DFT results

When CdZn₄Se₅ (No. 82) is calculated with DD-RSH-CAM with spin-orbit coupling, the calculated DD-RSH-CAM Eg(min. direct) − Eg(fundamental) is 0.00 eV.
We ran DD-RSH-CAM with spin-orbit coupling on Ga₂Te₃ (No. 9) and found that its calculated DD-RSH-CAM Eg(min. direct) − Eg(fundamental) is 0.18 eV.
When LaSbO₄ (No. 14) is calculated with DD-RSH-CAM with spin-orbit coupling, the calculated DD-RSH-CAM Eg(min. direct) − Eg(fundamental) is 0.02 eV.
When Dion–Jacobson RbLaNb₂O₇ (No. 74) is calculated with DD-RSH-CAM with spin-orbit coupling, the calculated DD-RSH-CAM Eg(min. direct) − Eg(fundamental) is 0.02 eV.
We ran DD-RSH-CAM with spin-orbit coupling on Li₅AsSe₄Br₂ (No. 38) and found that its calculated DD-RSH-CAM Eg(min. direct) − Eg(fundamental) is 0.10 eV.
We ran DD-RSH-CAM with spin-orbit coupling on CsCuZrS₃ (No. 63) and found that its calculated DD-RSH-CAM Eg(min. direct) − Eg(fundamental) is 0.00 eV.
When Zn₂TeS (No. 122) is calculated with DD-RSH-CAM with spin-orbit coupling, the calculated DD-RSH-CAM Eg(min. direct) − Eg(fundamental) is 0.00 eV.
We ran DD-RSH-CAM with spin-orbit coupling on Ra₅Ta₄O₁₅ (No. 164) and found that its calculated DD-RSH-CAM Eg(min. direct) − Eg(fundamental) is 0.01 eV.
We ran DD-RSH-CAM with spin-orbit coupling on Cd₄TeS₃ (No. 215) and found that its calculated DD-RSH-CAM Eg(min. direct) − Eg(fundamental) is 0.00 eV.
When Ba₂YGaTe₅ (No. 36) is calculated with DD-RSH-CAM with spin-orbit coupling, the calculated DD-RSH-CAM Eg(min. direct) − Eg(fundamental) is 0.00 eV.
We ran DD-RSH-CAM with spin-orbit coupling on NbSbO₅ (No. 15) and found that its calculated DD-RSH-CAM Eg(min. direct) − Eg(fundamental) is 0.39 eV.
When aragonite-type LaBO₃ is calculated with DD-RSH-CAM with spin-orbit coupling, the calculated DD-RSH-CAM Eg(min. direct) − Eg(fundamental) is 0.00 eV.
When Ba₄OF₆ (No. 137) is calculated with DD-RSH-CAM with spin-orbit coupling, the calculated DD-RSH-CAM Eg(min. direct) − Eg(fundamental) is 0.00 eV.
When Li₄BiInO₆ (No. 5) is calculated with DD-RSH-CAM with spin-orbit coupling, the calculated DD-RSH-CAM Eg(min. direct) − Eg(fundamental) is 0.15 eV.
We ran DD-RSH-CAM on CaMg₂P₂ (No. 164) and found that its calculated DD-RSH-CAM Eg(min. direct) − Eg(fundamental) is 1.05 eV.
When Lu₂(CN₂)₃ (No. 167) is calculated with DD-RSH-CAM with spin-orbit coupling, the calculated DD-RSH-CAM Eg(min. direct) − Eg(fundamental) is 0.13 eV.
When defect chalcopyrite ZnGa₂Te₄ is calculated with DD-RSH-CAM with spin-orbit coupling, the calculated DD-RSH-CAM Eg(min. direct) − Eg(fundamental) is 0.11 eV.
We ran DD-RSH-CAM with spin-orbit coupling on TaSb₃O₇ (No. 2) and found that its calculated DD-RSH-CAM Eg(min. direct) − Eg(fundamental) is 0.06 eV.
When InAl₂As₃ (No. 9) is calculated with DD-RSH-CAM with spin-orbit coupling, the calculated DD-RSH-CAM Eg(min. direct) − Eg(fundamental) is 0.05 eV.
When hexagonal Ga2S3 (P61) is calculated with DD-RSH-CAM with spin-orbit coupling, the calculated DD-RSH-CAM Eg(min. direct) − Eg(fundamental) is 0.00 eV.
When Hg₃BeTe₄ (No. 215) is calculated with DD-RSH-CAM with spin-orbit coupling, the calculated DD-RSH-CAM Eg(min. direct) − Eg(fundamental) is 0.00 eV.
We ran DD-RSH-CAM with spin-orbit coupling on orthorhombic Cu₃AsS₄ and found that its calculated DD-RSH-CAM Eg(min. direct) − Eg(fundamental) is 0.00 eV.
We ran DD-RSH-CAM on cubic K2LiAlF6 (Fm-3m) and found that its calculated DD-RSH-CAM Eg(min. direct) − Eg(fundamental) is 0.00 eV.
We ran DD-RSH-CAM with spin-orbit coupling on K₅AsS₄Br₂ (No. 38) and found that its calculated DD-RSH-CAM Eg(min. direct) − Eg(fundamental) is 0.00 eV.
When CaBiO₃ (No. 14) is calculated with DD-RSH-CAM with spin-orbit coupling, the calculated DD-RSH-CAM Eg(min. direct) − Eg(fundamental) is 0.76 eV.
We ran DD-RSH-CAM with spin-orbit coupling on Sr3Sc2Ge3O12 (Ia-3d) and found that its calculated DD-RSH-CAM Eg(min. direct) − Eg(fundamental) is 0.00 eV.
We ran DD-RSH-CAM with spin-orbit coupling on Ti₃GeO₈ (No. 65) and found that its calculated DD-RSH-CAM Eg(min. direct) − Eg(fundamental) is 0.00 eV.
When La2B4O9 (P-1) is calculated with DD-RSH-CAM with spin-orbit coupling, the calculated DD-RSH-CAM Eg(min. direct) − Eg(fundamental) is 0.04 eV.
We ran DD-RSH-CAM with spin-orbit coupling on alpha-GaGeTe and found that its calculated DD-RSH-CAM Eg(min. direct) − Eg(fundamental) is 0.07 eV.
We ran DD-RSH-CAM with spin-orbit coupling on Cd₄OF₆ (No. 137) and found that its calculated DD-RSH-CAM Eg(min. direct) − Eg(fundamental) is 0.00 eV.
When MgCdTeS (No. 160) is calculated with DD-RSH-CAM with spin-orbit coupling, the calculated DD-RSH-CAM Eg(min. direct) − Eg(fundamental) is 0.00 eV.
When Ca₃Al₃NbSi₂O₁₄ (No. 150) is calculated with DD-RSH-CAM with spin-orbit coupling, the calculated DD-RSH-CAM Eg(min. direct) − Eg(fundamental) is 0.12 eV.